First-principles data

Q: What does transition-state theory with Eckart tunneling on PW6B95-D3(BJ)//ωB97X-D3(BJ) give for the gas-phase reaction BBr3 + H2O2 → BBr2OOH + HBr (remark: the same calculation in ωB97M-V missed its lab check on rates)?
A: The log10 of the rate constant in cm³ molecule⁻¹ s⁻¹ (100 °C, high-pressure limit) is -19.5, the log10 of the rate constant in cm³ molecule⁻¹ s⁻¹ (200 °C, high-pressure limit) is -18.4, the log10 of the rate constant in cm³ molecule⁻¹ s⁻¹ (300 °C, high-pressure limit) is -17.6 and the log10 of the rate constant in cm³ molecule⁻¹ s⁻¹ (400 °C, high-pressure limit) is -17.0.

Task: estimate the transition-state theory with Eckart tunneling on CCSD(T)//ωB97X-D3(BJ) result for the formation of RhH2(PH2)(CO)3 from RhH(CO)3 and PH3 by gas-phase oxidative addition (remark: the same calculation in ωB97M-V missed its lab check on rates; may be far slower at low pressure; its basis overbinds saddles with such heavy atoms, so the barrier is probably too low).
Answer: log10 of the rate constant in cm³ molecule⁻¹ s⁻¹ (100 °C, high-pressure limit) -14.0, log10 of the rate constant in cm³ molecule⁻¹ s⁻¹ (200 °C, high-pressure limit) -13.9, log10 of the rate constant in cm³ molecule⁻¹ s⁻¹ (300 °C, high-pressure limit) -13.8 and log10 of the rate constant in cm³ molecule⁻¹ s⁻¹ (400 °C, high-pressure limit) -13.7

Q: What does transition-state theory with Eckart tunneling on ωB97M-V//ωB97X-D3(BJ) give for the gas-phase abstraction Sc(Me-amd)3 + CH3 → Sc(CH3NC(CH2)NCH3)(Me-amd)2 + CH4 (Me-amd: N,N'-dimethylacetamidinate) (remark: not checked against measurements)?
A: The log10 of the rate constant in cm³ molecule⁻¹ s⁻¹ (100 °C, high-pressure limit) is -18.3, the log10 of the rate constant in cm³ molecule⁻¹ s⁻¹ (200 °C, high-pressure limit) is -17.4, the log10 of the rate constant in cm³ molecule⁻¹ s⁻¹ (300 °C, high-pressure limit) is -16.7 and the log10 of the rate constant in cm³ molecule⁻¹ s⁻¹ (400 °C, high-pressure limit) is -16.2.

Task: estimate the transition-state theory with Eckart tunneling on PW6B95-D3(BJ)//ωB97X-D3(BJ) result for the gas-phase insertion SiBr4 + SiHCl → SiHBrClSiBr3 (remark: the same calculation in ωB97M-V missed its lab check on rates; may be far slower at low pressure).
Answer: log10 of the rate constant in cm³ molecule⁻¹ s⁻¹ (100 °C, high-pressure limit) -13.6, log10 of the rate constant in cm³ molecule⁻¹ s⁻¹ (200 °C, high-pressure limit) -13.8, log10 of the rate constant in cm³ molecule⁻¹ s⁻¹ (300 °C, high-pressure limit) -13.8 and log10 of the rate constant in cm³ molecule⁻¹ s⁻¹ (400 °C, high-pressure limit) -13.8

Task: estimate the transition-state theory with Eckart tunneling on PBE0-D3(BJ)//ωB97X-D3(BJ) result for the gas-phase insertion SiH2Cl2 + GeH2 → GeH2ClSiH2Cl (remark: the same calculation in ωB97M-V missed its lab check on rates; may be far slower at low pressure).
Answer: log10 of the rate constant in cm³ molecule⁻¹ s⁻¹ (100 °C, high-pressure limit) -12.6, log10 of the rate constant in cm³ molecule⁻¹ s⁻¹ (200 °C, high-pressure limit) -12.8, log10 of the rate constant in cm³ molecule⁻¹ s⁻¹ (300 °C, high-pressure limit) -12.9 and log10 of the rate constant in cm³ molecule⁻¹ s⁻¹ (400 °C, high-pressure limit) -12.9

Task: estimate the transition-state theory with Eckart tunneling on CCSD(T)//ωB97X-D3(BJ) result for the gas-phase reaction Ti(OH)2F2 + H2O → Ti(OH)3F + HF (remark: the same calculation in ωB97M-V missed its lab check on rates; its basis overbinds saddles with such heavy atoms, so the barrier is probably too low).
Answer: log10 of the rate constant in cm³ molecule⁻¹ s⁻¹ (100 °C, high-pressure limit) -19.0, log10 of the rate constant in cm³ molecule⁻¹ s⁻¹ (200 °C, high-pressure limit) -18.0, log10 of the rate constant in cm³ molecule⁻¹ s⁻¹ (300 °C, high-pressure limit) -17.4 and log10 of the rate constant in cm³ molecule⁻¹ s⁻¹ (400 °C, high-pressure limit) -16.9

Task: estimate the transition-state theory with Eckart tunneling on PBE0-D3(BJ)//ωB97X-D3(BJ) result for the gas-phase reaction Ir(C2H4)(acac) + CH3CH2I → Ir(C2H4)(C2H5)(acac)I (acac: acetylacetonate) (remark: the same calculation in ωB97M-V missed its lab check on rates; overstated, as the saddle lies below the reactants; may be far slower at low pressure; backside and radical paths weren't searched).
Answer: log10 of the rate constant in cm³ molecule⁻¹ s⁻¹ (100 °C, high-pressure limit) -9.7, log10 of the rate constant in cm³ molecule⁻¹ s⁻¹ (200 °C, high-pressure limit) -10.3, log10 of the rate constant in cm³ molecule⁻¹ s⁻¹ (300 °C, high-pressure limit) -11.2 and log10 of the rate constant in cm³ molecule⁻¹ s⁻¹ (400 °C, high-pressure limit) -11.8

Q: What does transition-state theory with Eckart tunneling on r2SCAN-D4//ωB97X-D3(BJ) give for the gas-phase reaction RuCp2 + Si(NH2)4 → Ru(NH2)Cp + Si(NH2)3(cyclo[CHCHCHCHCH]) (second reactant: a molecular model of an amino group; surface modeled: silicon nitride) (remark: not checked against measurements; in ωB97M-V at 300 °C it's limited by the products' separation, so only an upper bound; a second search found a slower path, over a saddle)?
A: The log10 of the rate constant in cm³ molecule⁻¹ s⁻¹ (200 °C, high-pressure limit) is -42.8, the log10 of the rate constant in cm³ molecule⁻¹ s⁻¹ (300 °C, high-pressure limit) is -36.3 and the log10 of the rate constant in cm³ molecule⁻¹ s⁻¹ (400 °C, high-pressure limit) is -32.2.

Task: estimate the transition-state theory with Eckart tunneling on r2SCAN-D4//ωB97X-D3(BJ) result for the gas-phase protolysis Ir(acac)(CO)2 + PH3 → Ir(PH2)(CO)2 + Hacac (Hacac: acetylacetone (enol), acac: acetylacetonate) (remark: the same calculation in ωB97M-V missed its lab check on rates; in ωB97M-V at 300 °C it's limited by the products' separation, so only an upper bound).
Answer: log10 of the rate constant in cm³ molecule⁻¹ s⁻¹ (100 °C, high-pressure limit) -26.0, log10 of the rate constant in cm³ molecule⁻¹ s⁻¹ (200 °C, high-pressure limit) -22.0, log10 of the rate constant in cm³ molecule⁻¹ s⁻¹ (300 °C, high-pressure limit) -19.3 and log10 of the rate constant in cm³ molecule⁻¹ s⁻¹ (400 °C, high-pressure limit) -17.5

Task: estimate the transition-state theory with Eckart tunneling on r2SCAN-D4//ωB97X-D3(BJ) result for the gas-phase ligand-exchange reaction TaI5 + TiCl4 → TaClI4 + TiCl3I (remark: not checked against measurements; overstated, as the saddle lies below the reactants).
Answer: log10 of the rate constant in cm³ molecule⁻¹ s⁻¹ (100 °C, high-pressure limit) -16.3, log10 of the rate constant in cm³ molecule⁻¹ s⁻¹ (200 °C, high-pressure limit) -16.2, log10 of the rate constant in cm³ molecule⁻¹ s⁻¹ (300 °C, high-pressure limit) -16.1 and log10 of the rate constant in cm³ molecule⁻¹ s⁻¹ (400 °C, high-pressure limit) -16.0

Task: estimate the transition-state theory with Eckart tunneling on PW6B95-D3(BJ)//ωB97X-D3(BJ) result for the gas-phase ligand-exchange reaction SiF4 + GeH4 → SiHF3 + GeH3F (remark: not checked against measurements).
Answer: log10 of the rate constant in cm³ molecule⁻¹ s⁻¹ (100 °C, high-pressure limit) -38.3, log10 of the rate constant in cm³ molecule⁻¹ s⁻¹ (200 °C, high-pressure limit) -32.7, log10 of the rate constant in cm³ molecule⁻¹ s⁻¹ (300 °C, high-pressure limit) -29.1 and log10 of the rate constant in cm³ molecule⁻¹ s⁻¹ (400 °C, high-pressure limit) -26.5

Q: What does transition-state theory with Eckart tunneling on PW6B95-D3(BJ)//ωB97X-D3(BJ) give for the gas-phase abstraction Zn(CH3)2 + NH2 → Zn(CH2)(CH3) + NH3?
A: The log10 of the rate constant in cm³ molecule⁻¹ s⁻¹ (100 °C, high-pressure limit) is -15.3, the log10 of the rate constant in cm³ molecule⁻¹ s⁻¹ (200 °C, high-pressure limit) is -14.8, the log10 of the rate constant in cm³ molecule⁻¹ s⁻¹ (300 °C, high-pressure limit) is -14.4 and the log10 of the rate constant in cm³ molecule⁻¹ s⁻¹ (400 °C, high-pressure limit) is -14.1.

Q: What does transition-state theory with Eckart tunneling on ωB97M-V//ωB97X-D3(BJ) give for the gas-phase metathesis reaction Cu(C5H7O2)2 + SiCl4 ⟶ Cu(C5H7O2)Cl + SiCl3OC(CH3)(CHC(CH3)(O)) (acac: acetylacetonate) (remark: not checked against measurements)?
A: The log10 of the rate constant in cm³ molecule⁻¹ s⁻¹ (100 °C, high-pressure limit) is -21.4, the log10 of the rate constant in cm³ molecule⁻¹ s⁻¹ (200 °C, high-pressure limit) is -20.2, the log10 of the rate constant in cm³ molecule⁻¹ s⁻¹ (300 °C, high-pressure limit) is -19.4 and the log10 of the rate constant in cm³ molecule⁻¹ s⁻¹ (400 °C, high-pressure limit) is -18.8.

Q: What does transition-state theory with Eckart tunneling on r2SCAN-D4//ωB97X-D3(BJ) give for the protolysis SiH3N(CH3)2 + CH3SH → SiH2(N(CH3)2)(SCH3) + H2 (gas phase) (remark: the same calculation in ωB97M-V missed its lab check on rates)?
A: The log10 of the rate constant in cm³ molecule⁻¹ s⁻¹ (100 °C, high-pressure limit) is -33.2, the log10 of the rate constant in cm³ molecule⁻¹ s⁻¹ (200 °C, high-pressure limit) is -29.4, the log10 of the rate constant in cm³ molecule⁻¹ s⁻¹ (300 °C, high-pressure limit) is -26.8 and the log10 of the rate constant in cm³ molecule⁻¹ s⁻¹ (400 °C, high-pressure limit) is -25.0.

Task: estimate the transition-state theory with Eckart tunneling on PW6B95-D3(BJ)//ωB97X-D3(BJ) result for the gas-phase ligand exchange GeH4 + AlI3 → GeH3I + AlHI2 (remark: not checked against measurements).
Answer: log10 of the rate constant in cm³ molecule⁻¹ s⁻¹ (100 °C, high-pressure limit) -24.0, log10 of the rate constant in cm³ molecule⁻¹ s⁻¹ (200 °C, high-pressure limit) -21.7, log10 of the rate constant in cm³ molecule⁻¹ s⁻¹ (300 °C, high-pressure limit) -20.2 and log10 of the rate constant in cm³ molecule⁻¹ s⁻¹ (400 °C, high-pressure limit) -19.1

Task: estimate the transition-state theory with Eckart tunneling on PBE0-D3(BJ)//ωB97X-D3(BJ) result for the gas-phase ligand-exchange reaction HfH(CH3O)3 + SiH4 → HfH2(CH3O)2 + SiH3OCH3 (remark: not checked against measurements).
Answer: log10 of the rate constant in cm³ molecule⁻¹ s⁻¹ (100 °C, high-pressure limit) -21.9, log10 of the rate constant in cm³ molecule⁻¹ s⁻¹ (200 °C, high-pressure limit) -19.0, log10 of the rate constant in cm³ molecule⁻¹ s⁻¹ (300 °C, high-pressure limit) -17.8 and log10 of the rate constant in cm³ molecule⁻¹ s⁻¹ (400 °C, high-pressure limit) -17.1

Q: What does transition-state theory with Eckart tunneling on PBE0-D3(BJ)//ωB97X-D3(BJ) give for the gas-phase protolysis Pt(CH3)3Cp + HBr → Pt(CH3)3Br + CpH (remark: the same calculation in ωB97M-V missed its lab check on rates)?
A: The log10 of the rate constant in cm³ molecule⁻¹ s⁻¹ (100 °C, high-pressure limit) is -22.6, the log10 of the rate constant in cm³ molecule⁻¹ s⁻¹ (200 °C, high-pressure limit) is -20.7, the log10 of the rate constant in cm³ molecule⁻¹ s⁻¹ (300 °C, high-pressure limit) is -19.4 and the log10 of the rate constant in cm³ molecule⁻¹ s⁻¹ (400 °C, high-pressure limit) is -18.5.

Task: estimate the transition-state theory with Eckart tunneling on r2SCAN-D4//ωB97X-D3(BJ) result for the gas-phase abstraction Mo((CH3)3CN)2(N(CH3)2)2 + OH → Mo(CH3C(CH2)(CH3)N)((CH3)3CN)(N(CH3)2)2 + H2O (remark: not checked against measurements; overstated, as the saddle lies below the reactants).
Answer: log10 of the rate constant in cm³ molecule⁻¹ s⁻¹ (100 °C, high-pressure limit) -9.3, log10 of the rate constant in cm³ molecule⁻¹ s⁻¹ (200 °C, high-pressure limit) -9.8, log10 of the rate constant in cm³ molecule⁻¹ s⁻¹ (300 °C, high-pressure limit) -10.4 and log10 of the rate constant in cm³ molecule⁻¹ s⁻¹ (400 °C, high-pressure limit) -10.8

Q: What does transition-state theory with Eckart tunneling on ωB97M-V//ωB97X-D3(BJ) give for the gas-phase oxidative addition Rh(C2H4)(acac) + CH4 → RhH(C2H4)(acac)(CH3) (acac: acetylacetonate) (remark: this method missed its lab check on rates; overstated, as the saddle lies below the reactants; may be far slower at low pressure)?
A: The log10 of the rate constant in cm³ molecule⁻¹ s⁻¹ (100 °C, high-pressure limit) is -13.2, the log10 of the rate constant in cm³ molecule⁻¹ s⁻¹ (200 °C, high-pressure limit) is -13.2, the log10 of the rate constant in cm³ molecule⁻¹ s⁻¹ (300 °C, high-pressure limit) is -13.1 and the log10 of the rate constant in cm³ molecule⁻¹ s⁻¹ (400 °C, high-pressure limit) is -13.1.

Task: estimate the transition-state theory with Eckart tunneling on PW6B95-D3(BJ)//ωB97X-D3(BJ) result for the gas-phase reaction Si(CH3)4 + CH3SH → Si(CH3)3(SCH3) + CH4 (remark: the same calculation in ωB97M-V missed its lab check on rates).
Answer: log10 of the rate constant in cm³ molecule⁻¹ s⁻¹ (100 °C, high-pressure limit) -44.6, log10 of the rate constant in cm³ molecule⁻¹ s⁻¹ (200 °C, high-pressure limit) -38.2, log10 of the rate constant in cm³ molecule⁻¹ s⁻¹ (300 °C, high-pressure limit) -33.9 and log10 of the rate constant in cm³ molecule⁻¹ s⁻¹ (400 °C, high-pressure limit) -30.9

Q: What does transition-state theory with Eckart tunneling on PW6B95-D3(BJ)//ωB97X-D3(BJ) give for the gas-phase reaction WF5I + HI → WF4I2 + HF (remark: the same calculation in ωB97M-V missed its lab check on rates; part of the path wasn't followed, so the barrier may be higher)?
A: The log10 of the rate constant in cm³ molecule⁻¹ s⁻¹ (100 °C, high-pressure limit) is -27.8, the log10 of the rate constant in cm³ molecule⁻¹ s⁻¹ (200 °C, high-pressure limit) is -24.8, the log10 of the rate constant in cm³ molecule⁻¹ s⁻¹ (300 °C, high-pressure limit) is -22.8 and the log10 of the rate constant in cm³ molecule⁻¹ s⁻¹ (400 °C, high-pressure limit) is -21.4.

Q: What does transition-state theory with Eckart tunneling on ωB97M-V//ωB97X-D3(BJ) give for the gas-phase reaction SiH2FN(CH3)2 + HF → SiHF2N(CH3)2 + H2 (remark: this method missed its lab check on rates)?
A: The log10 of the rate constant in cm³ molecule⁻¹ s⁻¹ (100 °C, high-pressure limit) is -27.1, the log10 of the rate constant in cm³ molecule⁻¹ s⁻¹ (200 °C, high-pressure limit) is -24.2, the log10 of the rate constant in cm³ molecule⁻¹ s⁻¹ (300 °C, high-pressure limit) is -22.2 and the log10 of the rate constant in cm³ molecule⁻¹ s⁻¹ (400 °C, high-pressure limit) is -20.9.

Task: estimate the transition-state theory with Eckart tunneling on PW6B95-D3(BJ)//ωB97X-D3(BJ) result for the gas-phase ligand exchange Ir(Me-amd)(CO)2 + SiH2Cl2 → IrCl(CO)2 + SiH2ClN(C(CH3)(NCH3))(CH3) (Me-amd: N,N'-dimethylacetamidinate) (remark: not checked against measurements).
Answer: log10 of the rate constant in cm³ molecule⁻¹ s⁻¹ (100 °C, high-pressure limit) -23.1, log10 of the rate constant in cm³ molecule⁻¹ s⁻¹ (200 °C, high-pressure limit) -21.7, log10 of the rate constant in cm³ molecule⁻¹ s⁻¹ (300 °C, high-pressure limit) -20.8 and log10 of the rate constant in cm³ molecule⁻¹ s⁻¹ (400 °C, high-pressure limit) -20.1

Task: estimate the transition-state theory with Eckart tunneling on PBE0-D3(BJ)//ωB97X-D3(BJ) result for the gas-phase ligand exchange Sn(CH3)Cl3 + Al(CH3)3 → Sn(CH3)2Cl2 + Al(CH3)2Cl (remark: not checked against measurements; overstated, as the saddle lies below the reactants).
Answer: log10 of the rate constant in cm³ molecule⁻¹ s⁻¹ (100 °C, high-pressure limit) -15.7, log10 of the rate constant in cm³ molecule⁻¹ s⁻¹ (200 °C, high-pressure limit) -15.6, log10 of the rate constant in cm³ molecule⁻¹ s⁻¹ (300 °C, high-pressure limit) -15.5 and log10 of the rate constant in cm³ molecule⁻¹ s⁻¹ (400 °C, high-pressure limit) -15.4